First-principles data

Calculations on substitutional phosphorus on the oxygen site (P(O)) in tetragonal CdMgO4Zn2 [I-4] (1 out of 16) with PBEsol (remark: doubtful) yield a total spin magnetic moment of the cell of 0.333 Bohr magnetons and a largest atomic spin magnetic moment of 0.113 Bohr magnetons.
Calculations on the (001) face of monoclinic C3Ta2Y2 [C2/m] (10.9 Å thick film) with r2SCAN yield a density of electronic states g(E) within roughly 0.2 eV on either side of the Fermi level of 0.423 states/eV per atom.
With HSE06, we obtain for substitutional calcium on the lanthanum site (Ca(La)) (7-fold site) in trigonal La5O9Y [P31m] (1 out of 10) a calculated maximum gap around the Fermi energy of 5.002 eV, a total spin magnetic moment of the cell of 1 Bohr magnetons and a largest atomic spin magnetic moment of 0.178 Bohr magnetons.
With HSE06, we obtain for triclinic Ca7Mg2N5S [P1] (dopants close together) a lattice parameter a of 7.643 Å, a unit-cell parameter b of 8.187 Å, a lattice parameter c of 9.817 Å and a shortest S–S distance of 3.623 Å.
Calculations on the (11-20) face of rhombohedral AgCu3Ni2Sn2 [R-3m] (4.3 Å thick film) with HSE06 yield a calculated Eg of 0.00 eV.
With r2SCAN, we obtain for substitutional lead on the gallium site (Pb(Ga)) in monoclinic Cu2Ga2Se3Te [C2] (1 out of 8) a lattice parameter a of 12.86 Å, a unit-cell parameter b of 5.753 Å, a lattice parameter c of 5.752 Å, an average distance from the impurity site to the 4 nearest atoms of 2.830 Å and a change in average atomic volume of 2.816 %.
With PBEsol+DMFT, we obtain for orthorhombic Co4IrRh2 [Imm2] a calculated Eg of 0.00 eV.
Calculations on Bi substituting for Zr (site 2 of 2) in Zr4GaN2S [P-6m2] (1 in 16) with r2SCAN (remark: doubtful) yield an energy of substitution of 3.44 eV.
Calculations on a neutral Pt-on-Si antisite (6-fold site) in MgScPt4Si2 [Amm2] (24-atom cell) with r2SCAN yield a mean radial displacement of the defect's first coordination shell (positive outward) of 0.196 Å and a max. displacement of host atoms of 0.236 Å.
Calculations on the (001) surface of Cs2PdH2 [Pnnm] (13.6 Å film) with HISS+SOC yield a calculated Eg of 2.37 eV.
With HSE06, we obtain for the (11-20) face of hexagonal Mo3Ru5 [P-6m2] (5.5 Å thick film) a density of electronic states g(E) within roughly 0.2 eV on either side of the Fermi level of 0.704 states/eV per atom.
Calculations on substitutional tantalum on the germanium site (Ta(Ge)) in chalcopyrite As2GeMg (1 out of 8) with PBEsol yield a total spin magnetic moment of the cell of 0.973 Bohr magnetons and a largest atomic spin magnetic moment of 0.369 Bohr magnetons.
Calculations on hexagonal NSSc2 [P6_3/mmc] with r2SCAN yield a density of electronic states g(E) within roughly 0.4 eV on either side of the Fermi level of 0.357 states/eV per atom.
With r2SCAN+rVV10+SOC, we obtain for the (110) face of tetragonal Ge4IrPt [I4_1/amd] (8.4 Å thick film) a workfunction of 4.93 eV.
Calculations on a neutral calcium vacancy (V(Ca)) (site 2 of 3) in tetragonal Au4Ca3Sr [P4/mmm] (32-atom host supercell, chemical potentials taken from the elemental phases) with vdW-DF2 (remark: doubtful: it includes the strain energy of another functional's geometry) yield a formation enthalpy of 1.53 eV.
With SevenNet-l3i5 (machine-learned potential), we obtain for orthorhombic F3Li2Rb [Immm] (remark: without LO-TO splitting) a maximum zone-center phonon frequency (no LO-TO splitting) of 431 1/cm.